Simulation summary

Within hybrid DFT (HSE06), Cu2O3 (space group Fdd2) is found to have a calculated lowest direct bandgap of 1.556 eV.

Sn substituting for Ga in CsGaH4 (space group Pnma, No. 62) (doped with 12.5% tin) was studied in r2SCAN+D3(BJ), where its calculated largest gap near E_F equals 2.422 eV and its calculated energy separation between the highest filled and lowest empty states equals 1.175 eV.

Within DFT (r2SCAN), Al2PSb (space group Cm) is found to have a lattice parameter along the a axis of 13.64 Å, a length of lattice vector b of 4.115 Å and a cell length c of 11.63 Å.

A neutral Zn-on-Co antisite (next to 4 Co and 6 Zn) in CaCo5Zn7 (space group C2) (26-atom cell) was studied in DFT-PBEsol, where its D(E) averaged from about 0.4 eV below to about 0.4 eV above E_F equals 0.696 states/eV per atom, its near-E_F spin polarization equals -38.24 %, its total magnetic moment per cell equals 8.822 μ_B and its maximum local spin moment equals 1.360 μ_B.

N substituting for O (site 3 of 4) in strontium tetraborate (space group Pmn2_1, No. 31) (sublattice concentration 1/28) was studied in DFT (r2SCAN) (remark: doubtful: the cell isn't fully relaxed), where its substitutional energy equals 5.2 eV.

the HgZn4S2Te3 (11-20) surface (space group R3m, No. 160) (slab thickness = 6.2 Å) was studied in DFT (LDA) (remark: doubtful: it includes the strain energy of another functional's geometry), where its surface energy γ equals 0.4 J/m^2.

Within HSE03, a (100) film of W2Pt4Ni3 (ca. 8 Å thick, in the ordered crystal's own setting, outermost Ni sites occupied by Co) is found to have a magnetization M of 0.1 μ_B/atom.

LiSrAs (space group Pnma) was studied in GW (G₀W₀@r2SCAN), where its calculated lowest direct bandgap equals 1.885 eV.

A sheet of ZrS2Br2 (space group P-1) (4 layers) was studied in r2SCAN+D3(BJ) (remark: doubtful: the cell may not be fully relaxed), where its harmonic average of the effective mass of holes over crystal directions equals 2.546 mₑ.

the Hf2Ni2Sn (100) surface (space group P4_2/mnm, No. 136) (slab thickness = 3.5 Å) was studied in HISS, where its D(E) averaged from about 0.4 eV below to about 0.4 eV above E_F equals 0.716 states/eV per atom.

Ti substituting for Nb in TaNbRu4Rh2 (space group P4/mmm) (1 in 4) was studied in DFT-PBEsol, where its D(E) averaged from about 0.4 eV below to about 0.4 eV above E_F equals 0.968 states/eV per atom.

Within DFT-PBEsol, Ru2Sn3Pb (space group Fmm2) is found to have a V/N of 20 A^3/atom.